Simulation summary

an adlayer of atomic Cl on Co/Si-terminated CoSi(100), 1.17 nm² cell by optB88-vdW//rev-vdW-DF2 (remark: not checked against measurements; the surface itself rearranges; at best metastable in rev-vdW-DF2; lies above a mixture of thinner and denser layers in rev-vdW-DF2; may be far too high, as forms that rebuild the surface were set aside) -> adlayer formation energy per adsorbate at 11.9/nm², with gas-phase Cl2 as the reference state -1.26 eV
gaseous MoO2(CH3CH(CH3)O)Cl by ωB97X-D3(BJ) -> total dipole moment 4.16 D
TiN(001)/amorphous HfO2/TiN(001) with an excess of 5.2 O atoms nm⁻², O atom (bonded to 3 Hf at 1.99 to 2.15 Å; 4.1 Å into the amorphous HfO2 from the electrode's outer plane) in a stack by PBEsol ΔSCF on r2SCAN geometries (remark: atoms' shifts narrowly missed their lab check; one small model of the interface; the stack has a lower, rebuilt form; the oxide's binding energies are probably too high) -> O 1s core-level binding energy referenced to EF and calibrated against one experimental peak 529.77 eV
cubic diamond (carbon), substitutional Y (YC), charge -1, atom: C with 3 C at 1.47 Å and 1 Y at 1.99 Å, 2.0 Å from the defect by r2SCAN ΔSCF (remark: such values missed their lab check) -> ΔBE(C 1s) vs. defect-free bulk -3.75 eV, C 1s initial-state CLS vs. defect-free bulk -3.61 eV, final-state relaxation contribution to the C 1s BE shift from the perfect-lattice value -0.14 eV